[HISS] BaLaAu4 (1 0 0) surface (space group I-4m2), 6.3 Å thick film (remark: doubtful: it includes the strain energy of another functional's geometry): E_surf = 0.79 J/m²
[DFT (PBEsol)] GaAlAsSb (space group P-4m2), neutral As-on-Ga antisite defect, 32-atom supercell, elemental reference states: formation energy E_f = 1.54 eV